DFT results

Pb3CdSSe3 (Imm2, orthorhombic), +1% (001) biaxial strain / r2SCAN+rVV10 (remark: without LO-TO splitting) / top zone-centre optical mode 222 1/cm
MgZr3 (I4/mmm, tetragonal) / HSE (remark: without LO-TO splitting) / top zone-centre optical mode 264 1/cm
Ti2SnC (titanium tin carbide) (R3m, rhombohedral) / GGA-PBEsol (remark: without LO-TO splitting) / top zone-centre optical mode 630 1/cm
AuCuIn4 (P4/mmm, tetragonal), +0.5% (110) biaxial strain / PET-MAD-S 1.6 (machine-learned potential) (remark: without LO-TO splitting) / top zone-centre optical mode 152 1/cm
CsClF6 (R-3m, rhombohedral) / r²SCAN (remark: without LO-TO splitting) / top zone-centre optical mode 599 1/cm
YSnN2 (R-3m, rhombohedral) / optB88-vdW (remark: without LO-TO splitting) / top zone-centre optical mode 447 1/cm
Y2NiZn (P4/mmm, tetragonal) / r²SCAN (remark: without LO-TO splitting) / top zone-centre optical mode 176 1/cm
MgLiVO4 (Cmcm, orthorhombic), at 2.5 GPa / PET-OMAD-S+D3(BJ) (machine-learned potential) (remark: without LO-TO splitting) / top zone-centre optical mode 919 1/cm